Computed values

TaAu, (101) thin film, approximately 8 Å thick, {221} in cubic notation, with copper replacing the outermost gold
functional: DFT (PBEsol)
average DOS within approximately ±0.2 eV of the Fermi level: 0.624 states/eV per atom

Zr5Ge3N (No. 193), Hf dopant on a Zr site (Hf_Zr) (8-fold site), 10% Hf doping
functional: r2SCAN+SOC
average DOS within approximately ±0.4 eV of the Fermi level: 0.425 states/eV per atom

Ti2Pt2S5O3 (No. 8)
functional: r2SCAN meta-GGA
mean atomic volume: 15.5 Å³/atom

La2Rh4CuSn3 (No. 115), neutral Sn interstitial (Sn_i), 30-atom supercell, elemental reference states
functional: DFT (PBEsol)
ΔEf: -0.07 eV

CoPt4Ni3Si4 (No. 6)
functional: HISS
average DOS within approximately ±0.4 eV of the Fermi level: 0.164 states/eV per atom

CuFe2S3 (No. 62)
functional: r2SCAN meta-GGA
a-axis length: 5.987 angstrom
b lattice parameter: 9.963 angstrom
c-axis length: 6.136 angstrom
D_calc: 4.925 g cm⁻³
avg. NN distance rNN: 2.133 angstrom
minimum atomic pair distance r_min: 2.095 angstrom
experiment: CuFe2S3 (cubanite, Pnma): density = 4.11 g/cm³

Hf2PdCu2 (No. 127), (101) surface, d_slab = 12.3 Å
functional: r2SCAN meta-GGA
average DOS within approximately ±0.2 eV of the Fermi level: 0.768 states/eV per atom

MgLa2 (No. 139), Sr dopant on a La site (Sr_La), 1-in-18 replacement
functional: r2SCAN meta-GGA
average DOS within approximately ±0.4 eV of the Fermi level: 1.171 states/eV per atom

ScNi2Zn10 (No. 2), Ag dopant on a Ni site (Ag_Ni), 1-in-4 replacement
functional: DFT (PBEsol)
average DOS within approximately ±0.4 eV of the Fermi level: 0.426 states/eV per atom

ordered W0.8Mo0.2 (No. 87), Pb dopant on a Mo site (Pb_Mo), 1-in-5 replacement
functional: rev-vdW-DF2
average DOS within approximately ±0.4 eV of the Fermi level: 0.490 states/eV per atom

ZrTe (No. 187), Se dopant on a Te site (Se_Te), 1-in-18 replacement
functional: DFT (PBEsol)
substitutional energy: -0.68 eV

CrAsSe (No. 198), (001) surface, d_slab = 9.0 Å
functional: DFT (PBEsol)
electron affinity (EA): 4.68 eV

CdSn3Se4 (No. 123), Bi dopant on a Sn site (Bi_Sn) (site 2 of 2), 1-in-12 replacement
functional: HSE06 hybrid DFT
average DOS within approximately ±0.4 eV of the Fermi level: 0.161 states/eV per atom

In2GaAl4P7 (No. 44), Tl dopant on an In site (Tl_In), 1-in-4 replacement
functional: DFT-LDA
remark: doubtful: it includes the strain energy of another functional's geometry
substitutional energy: 0.89 eV

LiLuSeS (No. 1)
functional: DFT (PBEsol)
compression modulus: 51 GPa

RbAgInCl6 (C2), (100) surface, 13.8 Å film
functional: MS0
remark: doubtful: it includes the strain energy of another functional's geometry
E_surf: 0.10 J/m^2